Formula, Space group, Theory, Result
UPCl10, P-1, HSE, computed electronic band gap 3.77 eV
Ag3BaGe, I4mm, r²SCAN, bulk modulus B0 58 GPa
MgCoNiAl, F-43m, r²SCAN, "ħω_p (intraband, unscreened) 4.39 eV; energy of the lowest plasmon mode 16.28 eV; −Re(ε)/Im(ε) at a wavelength of 633 nm 0.43; solar-weighted absorptance of an optically thick sample 42 %; light transmittance τv of a 10 nm layer 31 %; average imaginary part of the interband relative permittivity (800–2500 nm) 27"
Ti4CaO8, P-1, r2SCAN+U, B/G ratio 1.73; longitudinal wave velocity 6.80 km s⁻¹; shear wave velocity 3.89 km s⁻¹; Debye-averaged speed of sound 4.32 km s⁻¹; TD 543 K; minimum lattice thermal conductivity 1.4 W/(m K)
Fe4OF7, Cmc21, r2SCAN+U, C11 196 GPa; C12 79.6 GPa; C13 101 GPa; C22 177 GPa; C23 30.9 GPa; C33 236 GPa
Zn5Ni4Nb, P4/mmm, r²SCAN, ρλ figure of merit along the worst transport axis 20.5 ×10⁻¹⁶ Ω m²
Al3NiNb3Ge2, P-62m, r²SCAN, per-atom electron population of the occupied Nb(4d) states 4.5; centroid of the occupied Nb 4d PDOS (EF = 0) -2.60 eV; per-atom electron population of the occupied Ni(3d) states 8.9; centroid of the occupied Ni 3d PDOS (EF = 0) -2.85 eV; per-atom electron population of the occupied Al(3p) states 2.2; centroid of the occupied Al 3p PDOS (EF = 0) -4.46 eV
C18H24MgN2O10, P-1, r2SCAN+rVV10 shifted to the HSE06 gap, "n(589 nm) at 50° from c 1.48; n (λ = 589 nm, E at 41° to b) 1.82; refractive index at 589 nm for light polarized at 38° to a 1.91"
PdNi7, Fm-3m, r²SCAN, Js 0.73 T; spin polarization ratio at the Fermi level -77 %
ScCoSn2, Cmcm, r²SCAN, magnetization M 0.10 Bohr magnetons per atom
InSr2Ge, P21/m, r²SCAN, real part of the dielectric function at 633 nm 9.2; imaginary part of the dielectric function at 633 nm 18
Sn6Au3Sr2, P-62m, r²SCAN, intraband plasma frequency 3.38 eV; root-mean-square Fermi velocity 5.91 ×10⁵ m/s; resistivity–mean free path product (ρλ) 27.2 ×10⁻¹⁶ Ω m²; smallest intraband plasma frequency 2.98 eV; largest principal plasma frequency 4.07 eV; ρ0λ along the best axis 19.2 ×10⁻¹⁶ Ω m²